Calculated properties

We ran DFT (r2SCAN) on TaWSi4(110) in P4/mmm (6.8 Å thick film) and found that its workfunction is 4.2 eV.
We ran DFT-PBEsol on MnCoPt2Ni2(001) in P2/m (6.3 Å thick film) and found that its workfunction is 5.1 eV.
We ran AM05 on the (010) surface of Ba2AuCu in Amm2 (9.1 Å film) and found that its workfunction is 1.4 eV.
We ran r2SCAN+rVV10 on Mn4GaAl5(100) in C2/m (11.8 Å thick film) and found that its workfunction is 4.6 eV.
We ran hybrid DFT (HSE06) on Ta3WRu2(101) in P4/mmm (9.0 Å thick film) and found that its workfunction is 4.3 eV.
When MgAu8Al2(001) in C2/m (12.4 Å thick film) is calculated with hybrid DFT (HSE06), the workfunction is 4.5 eV.
When a (100)-cut slab of ScAu8Ag2 (~14 Å thick, indexed on the ordered crystal's axes) is calculated with vdW-DF-cx, the workfunction is 4.3 eV.
When Ni2In-type FeNiGe(11-20) (8.0 Å thick film) is calculated with N12 (remark: not the ground state), the workfunction is 4.5 eV.